Simulation summary

WSeTe (space group Pm) | HSE06+D3(BJ) (remark: without LO-TO splitting) | ω_max(Γ) 298 cm⁻¹
Ti2Pt2PbSi (space group R3m) | PET-OMat-S (machine-learned potential) (remark: without LO-TO splitting) | ω_max(Γ) 323 cm⁻¹